First-principles data

At the DFT-LDA level, BiSb (space group P63mc) shows a computed bandgap of 0.00 eV.

According to GGA-PBEsol, CrSSe (space group P3m1) (biaxial ε_∥ = -4.5%, (0001) plane) has a DOS near E_F (about ±0.2 eV) of 0.710 states/eV per atom, an avg. Fermi velocity v_F of 2.568 10⁵ m/s, a spin polarization near the Fermi level of 74.57 % and a maximum site-projected spin moment of 2.136 Bohr magnetons.

According to PBE+D3(BJ), In₂PAs (space group R3m) has a heat of formation of -0.17 eV atom⁻¹.

At the MACE-MPA-0 (machine-learned potential) level, TiPt₂Al₃ (space group P3̄m1) shows a heat of formation of -0.58 eV atom⁻¹.